| Compound | Symmetry | System | Theory | Remark | Result |
|---|---|---|---|---|---|
| Ba2SnSiS6 | C2, no. 5 | - | GGA-PBEsol | - | me* 0.61 m_e |
| CaY4Pt5 | - | (101)-oriented film, roughly 10 Å in thickness, a {510} face of the cubic parent, outermost platinum substituted with nickel | HSE06 hybrid DFT | - | work function Φ 3.5 eV |
| Zr2AuZn | I4/mmm, no. 139 | point defect Zr_i⁰, 32-atom cell, μi = μi(pure element) | optB88-vdW | doubtful: it includes the strain energy of another functional's geometry | E_form 3.0 eV |
| YAgCu | I4mm | (110) surface, 7.5 Å film | PET-OMAD-S (machine-learned potential) | - | surface energy 1.0 J/m^2 |
| YHSe2 | - | point defect Vac_Se⁰ (3-fold site) in a sheet, supercell size: 32 atoms | HSE06 hybrid DFT | doubtful | ionization potential (IP) 6.7 eV |
| Rh2CoAl4 | P4/mmm, no. 123 | point defect Ni_Rh (site 1 of 2), substitution level 1/8 | PBEsol+DMFT | - | maximum PM-phase persistent d-shell moment 0.328 μ_B; largest instantaneous d-electron local moment 1.381 μ_B |
| TiNb2Mo5 | I4/mmm | Hf substituting for Ti, 1 in 4 | HISS | - | near-Fermi-level density of states (DOS, window half-width ≈ 0.4 eV) 0.646 states/eV per atom |
| Hf3Cu2Al7 | R-3m | - | r²SCAN+SOC | - | near-Fermi-level density of states (DOS, window half-width ≈ 0.4 eV) 0.328 states/eV per atom |